We ran r²SCAN+rVV10 on the reaction O-H* + O-Zr(NEtMe)3* → (O)2Zr(NEtMe)2* + HNEtMe (later ligand exchange; following O-H* + Zr(NEtMe)4 → O-Zr(NEtMe)3* + HNEtMe; the grafted Zr is bonded to one O of the surface) on amorphous SiO2 with a surface OH concentration of 4.1 per nm² (1.45 nm² cell) (remark: one patch of a glass that a learned potential made) and found that its q_Bader of the reacting O atom at the TS is -1.55 e, its q_Bader of the reacting H atom at the TS is 0.57 e, its q_Bader of the reacting Zr atom at the TS is 2.42 e and its q_Bader of the reacting N atom at the TS is -1.26 e. We ran r²SCAN+rVV10 on the reaction O-H* + MoO2Cl2 → O-MoO2Cl* + HCl at a full inhibitor layer of (dimethylamino)trimethylsilane (bound by SiMe3(NMe2) + H* → SiC3H9* + C2H7N; 2.7 per nm²) on OH-terminated amorphous Al2O3 (7.2 OH nm⁻²) (1.11 nm² cell) (remark: one patch of a glass that a learned potential made; the slab has a lower form) and found that its Bader partial charge on the reacting O atom in the transition-state structure is -1.26 e, its Bader partial charge on the reacting H atom in the transition-state structure is 0.50 e, its Bader partial charge on the reacting Mo atom in the transition-state structure is 2.57 e and its Bader partial charge on the reacting Cl atom in the transition-state structure is -0.57 e. When the reaction O-H* + Hf(NMe2)4 → O-Hf(NMe2)3* + HNMe2 (Hf(NMe2)4 = tetrakis(dimethylamido)hafnium) at a full inhibitor layer of bis(dimethylamino)dimethylsilane (bound by SiMe2(NMe2)2 + H* → SiC4H12N* + C2H7N; 1.7 per nm²) on OH-terminated amorphous HfO2 (6.7 OH nm⁻²) (1.19 nm² cell) is calculated with r²SCAN+rVV10 (remark: includes a rearrangement of the surface; one patch of a glass that a learned potential made), the Bader partial charge on the reacting O atom in the transition-state structure is -1.34 e, the Bader partial charge on the reacting H atom in the transition-state structure is 0.57 e, the Bader partial charge on the reacting Hf atom in the transition-state structure is 2.49 e and the Bader partial charge on the reacting N atom in the transition-state structure is -1.25 e. When the reaction MoCl5 → MoCl4* + Cl* at a full inhibitor layer of 3-hexyne (bound by hexyne + H* → C6H11*; 2.7 per nm²), less one molecule per cell, on OH-terminated amorphous TiO2 (4.1 OH nm⁻²) (1.46 nm² cell) is calculated with r²SCAN+rVV10 (remark: an unconfirmed saddle; one patch of a glass that a learned potential made), the Bader partial charge on the reacting O atom in the transition-state structure is -1.10 e, the Bader partial charge on the reacting Ti atom in the transition-state structure is 2.26 e, the Bader partial charge on the reacting Mo atom in the transition-state structure is 2.21 e and the Bader partial charge on the reacting Cl atom in the transition-state structure is -0.63 e.